First-principles data

Q: What does r2SCAN give for tetragonal Ba₂SrCu₂ intermetallic in P4/mbm, no. 127?
A: The mean atoms-in-molecules (AIM) basin volume for Ba is 34.7 Å3, the mean atoms-in-molecules (AIM) basin volume for Sr is 35.7 Å3 and the mean atoms-in-molecules (AIM) basin volume for Cu is 36.1 Å3.

Task: estimate the r2SCAN result for tetragonal C1 N1 Sc6 Sn2 in P4/mmm, no. 123.
Answer: mean atoms-in-molecules (AIM) basin volume for Sc 11.7 Å3, mean atoms-in-molecules (AIM) basin volume for Sn 38.9 Å3, mean atoms-in-molecules (AIM) basin volume for C 17.4 Å3 and mean atoms-in-molecules (AIM) basin volume for N 15.0 Å3

Q: What does r²SCAN+rVV10 give for TiV2Se4S2 in P3m1?
A: The mean atoms-in-molecules (AIM) basin volume for Ti is 9.0 Å3, the mean atoms-in-molecules (AIM) basin volume for V is 9.9 Å3, the mean atoms-in-molecules (AIM) basin volume for Se is 26.5 Å3 and the mean atoms-in-molecules (AIM) basin volume for S is 26.0 Å3.

Q: What does r2SCAN give for orthorhombic Hf₆CoZn₅ intermetallic in Immm, no. 71?
A: The mean atoms-in-molecules (AIM) basin volume for Hf is 16.2 Å3, the mean atoms-in-molecules (AIM) basin volume for Co is 18.6 Å3 and the mean atoms-in-molecules (AIM) basin volume for Zn is 18.6 Å3.